- low quartz (SiO2), defect pair of a F atom occupying an O lattice site and an interstitial H atom, spin magnetic moments of 0 and 1 μB in charge states +2 and +1, respectively, metastable in charge state +1: r2SCAN (remark: one charge is never the lowest (negative U); the pair isn't bound at some charges; such values missed their lab check) relaxation energy (charge +2, from the geometry of charge +1) 2.79 eV
- Pb-substituted perovskite BaTiO3 (2 Pb on Ba sites per 8 formula units), single SQS, zero stress, space group Cm, pseudocubic a ≤ b ≤ c: LDA (remark: not checked against measurements; the cell is polar, so this may be a frozen ferroelectric's response; includes local shifts around the defects) ionic polarization from formal charges 22.7 μC/cm²